compound; symmetry; case; functional; remark; result; lab value
SnSiO₄; -; (010) film, t_film ≈ 10 Å, surface ∥ parent {110}_tet, Se replacing the outermost O; DFT (PBE); -; N(E) within ~0.2 eV of EF 0.151 states/eV per atom; -
NiCoGeSi; Pmn2₁, #31; (0 1 0) facet, slab thickness = 15.8 Å; DFT (PBEsol); -; N(E) within ~0.2 eV of EF 0.635 states/eV per atom; -
CoFe; Cmmm; -; DFT (PBE); -; "N(E) within ~0.2 eV of EF 0.830 states/eV per atom; mean magnitude of the group velocity on the Fermi surface 3.776 10⁵ m/s; spin polarization P close to the Fermi level -62.33 %; highest spin moment of any atom 2.644 μ_B"; Fe0.5Co0.5 (B2, Pm-3m): ordered moment 3 μB (for Fe, ordered alloy, approximate value, polarised neutron diffraction)
NiFe; P4/mmm; (110) surface, 5.1 Å film; DFT (PBEsol); -; "N(E) within ~0.2 eV of EF 1.261 states/eV per atom; spin polarization P close to the Fermi level -65.65 %; highest spin moment of any atom 2.920 μ_B"; -
WNbS₄; Cm, #8; sheet, 2-layer stack; rev-vdW-DF2; -; N(E) within ~0.2 eV of EF 0.464 states/eV per atom; -
SiC; Pmma; (100) surface, 9.0 Å film; DFT (PBEsol); -; N(E) within ~0.2 eV of EF 0.114 states/eV per atom; -
MoW₂Si₆; Fmmm, #69; (1 1 0) facet, slab thickness = 7.8 Å; DFT (PBEsol); -; N(E) within ~0.2 eV of EF 0.435 states/eV per atom; -
PdPtSi₂; P2₁/m, #11; (0 1 0) facet, slab thickness = 5.3 Å; DFT (PBEsol); -; N(E) within ~0.2 eV of EF 0.390 states/eV per atom; -
AlYGe; Cmcm, #63; (0 1 0) facet, slab thickness = 5.2 Å; DFT (PBE); doubtful; N(E) within ~0.2 eV of EF 0.390 states/eV per atom; -
Ta2NbC3; P-3m1; (10-10) surface, 5.4 Å film; DFT (PBEsol); -; N(E) within ~0.2 eV of EF 0.363 states/eV per atom; -
Mo₂Ta; Fmmm, #69; (1 0 0) facet, slab thickness = 6.3 Å; DFT (r2SCAN); -; N(E) within ~0.2 eV of EF 1.230 states/eV per atom; -
tantalum phosphide; P6̄m2, #187; (112̄0) facet, slab thickness = 16.4 Å; SCAN; -; N(E) within ~0.2 eV of EF 0.302 states/eV per atom; -
TiZrHfSe₆; R3, #146; -; DFT (LDA); doubtful; N(E) within ~0.2 eV of EF 0.194 states/eV per atom; -
D019 Co₃Nb; -; -; DFT (r2SCAN); -; N(E) within ~0.2 eV of EF 0.867 states/eV per atom; -
ZrSnSe4; P2/m; sheet, 2 layers; DFT (LDA); -; N(E) within ~0.2 eV of EF 0.242 states/eV per atom; -
Nb₂TaCN₂; Immm, #71; (0 0 1) facet, slab thickness = 14.0 Å; DFT (PBE); -; N(E) within ~0.2 eV of EF 0.451 states/eV per atom; -
nickel monoaluminide; R3̄m, #166; (112̄0) facet, slab thickness = 4.1 Å; DFT (LDA); -; N(E) within ~0.2 eV of EF 0.900 states/eV per atom; -
Hf3Zr2TiN6; C2/m; (100) surface, 9.5 Å film; DFT (PBEsol); -; N(E) within ~0.2 eV of EF 0.431 states/eV per atom; -
WNbC; P3m1, #156; -; DFT (PBE); -; "N(E) within ~0.2 eV of EF 0.357 states/eV per atom; mean magnitude of the group velocity on the Fermi surface 6.379 10⁵ m/s"; -
4H-elemental silver; P6₃/mmc, #194; (0001) facet, slab thickness = 4.7 Å; DFT (LDA); doubtful: the k-mesh, or the interpolation on it, may be too coarse; N(E) within ~0.2 eV of EF 0.302 states/eV per atom; -
GaIn₂Te₂Se; P3m1, #156; (112̄0) facet, slab thickness = 8.4 Å; revPBE; -; N(E) within ~0.2 eV of EF 0.215 states/eV per atom; -
CoNiB2; Amm2; (010) surface, 5.8 Å film; DFT (PBE); -; N(E) within ~0.2 eV of EF 0.688 states/eV per atom; -
TiHf₂N₃; Immm, #71; (0 0 1) facet, slab thickness = 4.7 Å; DFT (PBEsol); -; N(E) within ~0.2 eV of EF 0.721 states/eV per atom; -
MnZnS2; -; (110) film, about 7 Å thick ({100} on the underlying cubic axes), with Mg for the outermost Mn; DFT (r2SCAN); -; "N(E) within ~0.2 eV of EF 0.051 states/eV per atom; spin polarization P close to the Fermi level 54.86 %; highest spin moment of any atom 4.206 μ_B"; -
PtCo; -; (11-20) film, approximately 8 Å thick, {110} in cubic notation, with nickel replacing the outermost cobalt; DFT (r2SCAN); -; "N(E) within ~0.2 eV of EF 0.912 states/eV per atom; spin polarization P close to the Fermi level -67.90 %; highest spin moment of any atom 2.110 μ_B"; -
La; -; (0001) film, about 9 Å thick, with Ca for the outermost La; rSCAN; doubtful: the average over energy may be far from the value at the Fermi level itself, and can even change the other way; N(E) within ~0.2 eV of EF 2.260 states/eV per atom; -
GaFe₂As; P2₁, #4; (1 0 0) facet, slab thickness = 9.1 Å; DFT (LDA); doubtful; N(E) within ~0.2 eV of EF 1.475 states/eV per atom; -
zirconium; Fm3̄m, #225; (0 0 1) facet, slab thickness = 11.2 Å; DFT (PBEsol); -; N(E) within ~0.2 eV of EF 1.796 states/eV per atom; -
Al₂CuNi; P4/mmm, #123; (1 1 0) facet, slab thickness = 4.1 Å; DFT (PBE); -; N(E) within ~0.2 eV of EF 0.368 states/eV per atom; -
dimolybdenum nitride; R3̄m, #166; -; WC; -; "N(E) within ~0.2 eV of EF 0.558 states/eV per atom; mean magnitude of the group velocity on the Fermi surface 4.172 10⁵ m/s"; -
tin; -; (001) film, about 9 Å thick, with bismuth in place of the outermost tin; DFT (LDA); -; N(E) within ~0.2 eV of EF 0.538 states/eV per atom; -
silver arsenide; P6₃/mmc, #194; (0001) facet, slab thickness = 7.2 Å; DFT (PBE); -; N(E) within ~0.2 eV of EF 0.418 states/eV per atom; -